Simulation summary

A 2D form of Hf₃Se₅S was studied in r2SCAN meta-GGA (remark: doubtful: it includes the strain energy of another functional's geometry), where its energy of mixing from HfS2 and HfSe2 as such sheets equals -0.363 meV/atom.